Simulation summary

unsupported 6-cation-layer HfO₂ (111) slab cleaved from the monoclinic P21/c phase, bare, 1 La_Hf + 1 H_i per 49 Å² cell, dopants in the second cation layer by one-shot HSE06 on r2SCAN+rVV10 orbitals and geometries (remark: the same calculation in r2SCAN+rVV10 missed its lab check) => E_seg vs. slab center (negative favors segregation) -1.135 eV per La
slab model of the antipolar orthorhombic Pbca ZrO₂ (001) surface (free-standing, 6 cation layers), indexed on a 10.1 × 5.3 × 5.1 Å cell, clean surfaces, 1 La substituting for Zr and 1 interstitial H per 53 Å² cell, dopants in the surface cation layer by PBEsol on r2SCAN+rVV10 geometries (remark: the same calculation in r2SCAN+rVV10 missed its lab check; includes a lasting rearrangement of the host; includes a rearrangement of a face with the dopants in the middle) => E_seg vs. slab center (negative favors segregation) -2.254 eV per La